solid Zn(C9H16NO)2 (C9H16NO has SMILES CCCCN=C(C)C=C(C)[O-]), molecular crystal, space group P-1, 2 formula units per primitive cell / rev-vdW-DF2 / average Zn–O bond length 1.975 Å / average Zn–N bond length 1.984 Å / min. intermol. C-H dist. 2.65 Å / shortest intermolecular H···H distance 2.17 Å / min. intermol. O-H dist. 2.51 Å / min. intermol. Zn-C dist. 3.84 Å